DFT results

Q: What does DFT-LDA give for Ga2AlBi3 (Pmm2)?
A: The mean density of states in a window of roughly ±0.4 eV centred on EF is 0.104 states/eV per atom.

Task: estimate the r2SCAN meta-GGA result for Zr4SnGe (Imma).
Answer: mean density of states in a window of roughly ±0.4 eV centred on EF 0.732 states/eV per atom, highest zone-center phonon frequency of the computed cell 251.9 cm-1 and mixing energy relative to Zr2Ge and Zr2Sn in the P4/nmm structure 27.70 meV per atom

Task: estimate the SCAN result for PbSiGe4 (Cc).
Answer: mean density of states in a window of roughly ±0.4 eV centred on EF 0.052 states/eV per atom

Task: estimate the optB86b-vdW result for Nb2CN (Imm2).
Answer: mean density of states in a window of roughly ±0.4 eV centred on EF 0.517 states/eV per atom

Q: What does HISS give for Mg3Zn2Sn (P4/mmm) (remark: doubtful)?
A: The mean density of states in a window of roughly ±0.4 eV centred on EF is 0.290 states/eV per atom.

Task: estimate the r²SCAN+SOC result for Ta4ZrVN6 (P-6) (constrained to the Ta4NbVN6 lattice).
Answer: mean density of states in a window of roughly ±0.4 eV centred on EF 0.158 states/eV per atom

Task: estimate the r²SCAN+D3(BJ) result for V2TiMoS8 (Pmm2).
Answer: mean density of states in a window of roughly ±0.4 eV centred on EF 0.371 states/eV per atom, degree of spin polarisation around EF 21.13 % and largest local spin magnetic moment μ_spin 0.883 μB

Task: estimate the r2SCAN meta-GGA result for Hf2PdSb3 (P-4m2).
Answer: mean density of states in a window of roughly ±0.4 eV centred on EF 0.476 states/eV per atom and highest zone-center phonon frequency of the computed cell 185.8 cm-1